Compound, Case, Method, Result
"Cl-covered Si(001)-2×1, strained by +1.5% in its plane", "reaction C (second layer) + Si (top layer) → C (top layer) + Si (second layer) (direct exchange between the top two layers; the two bonded atoms swap places directly, with no adatom or vacancy to help), 2.44 nm² cell", r²SCAN+rVV10, zero-point energy difference between transition state and initial state -0.02 eV; zero-point energy correction to the reaction energy 0.00 eV
second intermediate in the aqueous cleavage of the Sb-O bond of Sb(OH)2-OSb(OH)2 (a cluster model of the native oxide of a III-V compound of Sb) by HCl, "3 further explicit waters, etchant at 1 mol/L, its parts already together, associative path; at this point: adduct", B3LYP-D4/C-PCM, Sb(central)–O(leaving) bond length 2.338 angstrom; Sb-Cl bond length (entering group) 2.596 angstrom; ∠(new ligand–central atom–leaving group) 167 °